Computed values

m-hafnium oxide, As at the O position (As_O), threefold-coordinated O site, charge state +5, As relaxed off-site into an interstitial–vacancy-like configuration
functional: GGA-PBEsol
on-site force constant of As along the softest direction: 15.1 eV/Å²
middle eigenvalue of the on-site force-constant matrix of As: 22.0 eV/Å²
on-site spring constant k_max of arsenic in the direction of greatest stiffness: 33.2 eV/Å²